{"formula": "LuOI", "sg": "P4/nmm, tetragonal", "case": "iodine-site bromine, site fraction 1/8", "xc": "PBE+D3(BJ)", "cell length a [Å]": 3.842, "c-axis length [Å]": 9.030, "mean distance between the dopant and its 17 nearest neighbours [Å]": 3.674, "volumetric strain based on volume per atom [%]": -1.146}
{"formula": "ordered MoS0.75Se1.25", "sg": "P3m1, trigonal", "xc": "PBE+D3(BJ)", "cell length a [Å]": 3.226, "c-axis length [Å]": 24.97}
{"formula": "NiAgIn3", "sg": "P3m1, trigonal", "xc": "GGA-PBE", "cell length a [Å]": 4.647, "c-axis length [Å]": 5.545, "theoretical density [g cm⁻³]": 8.181, "average nearest-neighbour interatomic distance [Å]": 2.743, "smallest interatomic separation [Å]": 2.715}
{"formula": "YAlO3", "sg": "Imma, orthorhombic", "xc": "GGA-PBE", "cell length a [Å]": 5.249, "unit cell dimension b [Å]": 7.501, "c-axis length [Å]": 5.278}